Crystal  Symmetry  Case  Functional  Remark  Result
Ag$_{2}$HgSiTe$_{4}$  I$\bar{4}$2m  -  MACE-MPA-0+D3(BJ) (machine-learned potential)  -  lowest optical phonon at the zone centre (negative if imaginary) 23.85 cm⁻¹
La3V2B3C3  P63/m  -  PBE  -  largest spin moment on one atom 0.530 μB
W$_{2}$MoO$_{9}$  Cmmm  -  PBE  -  lowest optical phonon at the zone centre (negative if imaginary) -418.8 cm⁻¹
ScAlN2  I41/amd  -  r²SCAN  -  theoretical band gap 1.4 eV
Li2O  Pn-3m  -  LDA  -  lowest optical phonon at the zone centre (negative if imaginary) -115.3 cm⁻¹
cristobalite-like germanium diselenide  I$\bar{4}$2d  -  LDA  doubtful: it includes the strain energy of another functional's geometry  energy relative to the Fdd2 structure -10.51 meV/atom
HfGeSi2O8  Imm2  +2% biaxial strain in the (001) plane, other dimensions held  AM05  -  mean electron mass 0.35 m_e
Fe$_{3}$CoB$_{2}$  Fmm2  biaxially strained by +1.6% in the (010) plane  PBEsol  -  net moment 1.0 μB/atom